DFT results

## bare W(110) surface relative to amorphous HfO2 with 6.7 OH nm⁻², initial uptake of tetrakis(dimethylamido)hafnium after the inhibitor trimethoxy(phenyl)silane (100 Pa; a full layer wherever it stays), precursor supplied at 10 Pa
transition-state theory on optB88-vdW//r2SCAN+rVV10 (no better than guessing on published processes) results
remark: r2SCAN+rVV10 missed its lab check on sticking probabilities; first steps on ideal surfaces, not a film's selectivity; one patch of a glass that a learned potential made; the limits are for a further step that takes 1 s or no time; this approach missed its lab check on selectivity; uptake on HfO2 is rough; uptake on W(110) may be too high
lower bound on log10(r_uptake on W(110) / r_uptake on HfO2) at 150 °C: 13.1
lower bound on log10(r_uptake on W(110) / r_uptake on HfO2) at 250 °C: 10.7
lower bound on log10(r_uptake on W(110) / r_uptake on HfO2) at 350 °C: 9.1
maximum log10 ratio of uptake rates, W(110) over HfO2, at 150 °C (upper bound): 26.0
maximum log10 ratio of uptake rates, W(110) over HfO2, at 250 °C (upper bound): 23.7
maximum log10 ratio of uptake rates, W(110) over HfO2, at 350 °C (upper bound): 22.2